First-principles data

| compound | case | method | remark | thermodynamic charge-state transition energy (+1/-1) measured from the valence band top of 4H-SiC [eV] | +1/-1 transition level below the CBM of 4H-SiC [eV] | E(+1/-1) − EV, with EV of amorphous SiO2 [eV] | (+1/-1) charge transition level below the CBM of amorphous SiO2 [eV] |
|---|---|---|---|---|---|---|---|
| interstitial H near the interface of nitrided SiO2 on 4H-SiC(11-20) | 5.5 Å into the amorphous SiO2 from interface 1, bonded to 1 O at charge +1, bonded to 1 Si at charge -1 | HSE06 hybrid DFT | one site in one model; its depth differs with its charge; this method missed its lab check | 1.94 | 1.19 | 4.50 | 2.97 |